When the (110) surface of NiAl5 [P4/mmm] (7.9 Å film) is calculated with r2SCAN+rVV10 (remark: doubtful), the DOS near E_F (about ±0.2 eV) is 0.457 states/eV per atom. We ran r²SCAN on Bi2Sr6Zn [P-62m] and found that its DOS near E_F (about ±0.2 eV) is 0.566 states/eV per atom, its modulus of rigidity (Hill average) is 15.76 GPa, its aggregate Young's modulus Y (VRH) is 39.08 GPa, its second-order elastic constant C11 is 45.07 GPa, its second-order elastic constant C12 is 17.24 GPa and its second-order elastic constant C13 is 15.84 GPa.